r²SCAN+U gives monoclinic NaMo2O4 in P2/m (element: Li) a maximum strain on full Li insertion of 7.1 %, an average lithium insertion voltage of 2.62 V and a Li insertion capacity of 94 mAh/g.
r2SCAN gives orthorhombic copper germanate in Pmma a net magnetization of 0.00 μB per atom.